Computed values

Crystal & Symmetry & Case & Functional & Result \\
\hline
InSc2Y3N6 & Cm, No. 8 & - & SevenNet-0 (machine-learned potential) & shear modulus (Hill average) 83.14 GPa; Young's modulus (Hill average) 212.8 GPa; Poisson's ratio (Hill average) 0.280; longitudinal speed of sound in a polycrystal 6.892 km/s; transverse speed of sound in a polycrystal 3.813 km/s; elastic Debye temperature 531.9 K \\
Pb4SnS4Se & R3m & -1.6% biaxial strain in the (11-20) plane & PBE & lattice constant a 4.217 Å; lattice constant c 51.29 Å; density 7.182 g/cm³; mean distance to the nearest neighbour 2.944 Å; shortest distance from Se to its first shell of neighbours 3.039 Å; longest distance from Se to its first shell of neighbours 3.075 Å \\
CoCu & C2/m & - & PET-OMat-S (machine-learned potential) & volume 11.4 Å³/atom \\
AlBiPAs & P3m1, No. 156 & - & SevenNet-0 (machine-learned potential) & volume 27.7 Å³/atom \\